Simulation summary

* gaseous [ZnBr2]2, name: zinc dibromide dimer: binary-encounter-Bethe (BEB) theory on G0W0 levels//ωB97X-D3(BJ) (remark: this method missed its lab check) σ_max (total electron-impact ionization) 21.3 Å²
* α-Ga2O3 (R-3c) doped with Mo on 6.25% of the Ga sites (2.6×10²¹ cm⁻³), periodic array of neutral dopants, at the undoped r2SCAN lattice, no spin-orbit coupling: HSE06 on r²SCAN geometries (remark: not checked against measurements) theoretical average majority-spin Mo d-level energy in the gap above the valence-band edge 2.78 eV, theoretical bottom of the majority-spin Mo d level in the gap, above the valence band edge 2.72 eV, theoretical maximum energy of the majority-spin Mo d-derived gap states above the VBM 2.91 eV, filling of the majority-spin Mo d level in the gap 100 %, Mo site-projected fraction of the majority-channel Mo d-like gap level 78 %